Calculated properties

[r2SCAN] hexagonal ZnZr3C2 [#194]: absorption of a small sphere in water (400 to 700 nm) = 15 μm²/μm³, absorption of a small sphere in water (700 to 1350 nm) = 7.3 μm²/μm³